Computed values

Q: What does RPBE on rescaled PBEsol geometries give for cleavage along a (0001) plane doped with Se at Co sites in Co (space group #194) (Se areal density 4.78 nm⁻², i.e. 1 per 4 in-plane primitive cells, uncharged cell, interlayer spacing 1.98 Å at the cut) (remark: the same calculation in PBEsol missed its lab check)?
A: The segregation energy per Se atom from the bulk to the relaxed fracture surface (negative for an embrittler) is -2.08 eV and the relative change in relaxed work of separation with respect to the pure crystal is -40.1 %.